- KBaBi [P63/mmc, no. 194]: r2SCAN+rVV10 ΔE(VB1–VB2) 1.28 eV
- K3Cu3Ta2S8 [C2/c, no. 15]: r2SCAN+rVV10 ΔE(VB1–VB2) 0.00 eV
- WMo2Te2Se4 [P3m1]: r2SCAN+rVV10 ΔE(VB1–VB2) 0.49 eV
- SrCaZrTiO6 [F-43m, no. 216]: r2SCAN ΔE(VB1–VB2) 0.00 eV
- AgPSe4 [P-1]: r2SCAN+rVV10 ΔE(VB1–VB2) 0.23 eV
- Cs2Pt3S4 [Fmmm, no. 69]: r2SCAN+rVV10 ΔE(VB1–VB2) 0.32 eV
- KHClF [Ima2, no. 46]: r2SCAN ΔE(VB1–VB2) 0.07 eV
- C12H7Br3O [P-1, no. 2]: r2SCAN+rVV10 ΔE(VB1–VB2) 0.01 eV
- C10H21ClN2O [P21, no. 4]: r2SCAN+rVV10 ΔE(VB1–VB2) 0.00 eV
- Na5AsS4Cl2 [Amm2, no. 38]: r2SCAN+rVV10 ΔE(VB1–VB2) 0.22 eV
- Ba4Ti11O26 [P1, no. 1]: r2SCAN ΔE(VB1–VB2) 0.01 eV
- CsH2I [Pmmn]: r2SCAN+rVV10 ΔE(VB1–VB2) 0.00 eV
- Sr4BiPO [I4mm, no. 107]: r2SCAN+rVV10 ΔE(VB1–VB2) 0.00 eV
- C8H8N2O4 [P-1, no. 2]: r2SCAN+rVV10 ΔE(VB1–VB2) 0.07 eV
- K2Sc2P2O [I4/mmm, no. 139]: r2SCAN ΔE(VB1–VB2) 0.34 eV
- RbAcSiO4 [P21/m]: r2SCAN ΔE(VB1–VB2) 0.00 eV